Simulation summary

crystal; case; theory; remark; change in initial-state Si 2p binding energy caused by the defect at one atom 1.4 Å from its centre [eV]; change in initial-state O 1s binding energy caused by the defect at one atom 1.5 Å from its centre [eV]; change in initial-state O 1s binding energy caused by the defect at one atom 1.6 Å from its centre [eV]; change in initial-state Si 2p binding energy caused by the defect at one atom 2.5 Å from its centre [eV]; change in initial-state O 1s binding energy caused by the defect at one atom 2.6 Å from its centre [eV]; change in initial-state Si 2p binding energy caused by the defect at one atom 3.0 Å from its centre [eV]
model 3 of the SiO2/Si(001) interface; "regular Si-Si bond with added 2 H (charge 0; 0.6 Å into the Si from the interface; nearest its centre are Si at 1.4 Å, O at 1.5 Å and O at 1.6 Å) in a stack"; PBEsol on HSE06 geometries; "atoms' shifts narrowly missed their lab check; one small model of the interface; atoms move off their sites; a lower structure may be missing"; -0.18; 0.11; -0.15; 0.03; -0.03; 0.17